Computed values

According to r²SCAN, MnAl30GeO48 (P1) has a shear modulus μ of 155 GPa and a Young modulus of 385 GPa.

According to an optimally tuned hybrid (PBE-based), ordered InSe0.25S0.75 (Pmn21) has a tuned short-range Hartree–Fock exchange fraction of 37.4 % and a spread of the WF selected for tuning of 5.23 Å².